Calculated properties

When rhombohedral Cu2Ge3S2Se3 [R3m, rhombohedral] (at 0.5 GPa) is calculated with PBEsol, the volume per atom is 17.9 A^3/atom.
We ran r²SCAN+rVV10 on NbHfCN [R3m] and found that its volume per atom is 11.4 A^3/atom.
We ran r2SCAN on SrCaLi [P4/nmm] and found that its volume per atom is 41.5 A^3/atom.
We ran r2SCAN on monoclinic Al3GaS4Se2 [Cm, monoclinic] and found that its volume per atom is 24.7 A^3/atom.